Calculations on a Si dangling bond (backed by two Si and one Ge, a centre of the Pb family) near the interface of SiO2 on Si0.5Ge0.5(001) strained to the silicon lattice (0.9 Å into the Si0.5Ge0.5 from interface 1, total charge 0, reaction: Si-H + H2O → Si-OH + H2) with HISS (remark: one path at one site in one model; the reactants have a lower arrangement; not checked against measurements) yield an initial state (IS) energy with the noninteracting neutral passivated defect and H2O gas molecule as the reference of 0.16 eV.